| compound | system | method | remark | result |
|---|---|---|---|---|
| gas-phase reaction Cu(hfac)(cod) → Cu(hfac) + cod | cod: 1,5-cyclooctadiene, hfac: hexafluoroacetylacetonate | RPBE//PBE0-D3(BJ) | not checked against measurements | reaction enthalpy at 298 K 138.2 kJ/mol |
| interstitial O in amorphous InGaZnO4 of low density (5.24 g/cm³) | at a site where it rests at charge 0 as a peroxide ion, with O bonded to Ga at 1.86 Å, In at 2.18 Å, and O bonded to Zn at 2.02 Å, In at 2.18 Å | r²SCAN | a learned potential made the glass; not checked against measurements, and a related check on crystals missed; one site in one model | transition level above valence band (0/-2) 0.61 eV |